DFT results

At the DFT-PBE level, Mg2MnB6 (C2/m) shows an E_f of -0.15 eV/atom.
At the rev-vdW-DF2 level, TaNbN2 (Pm) (uniaxial strain ∥ [100]: +2%) shows an average DOS within approximately ±0.4 eV of the Fermi level of 0.136 states/eV per atom.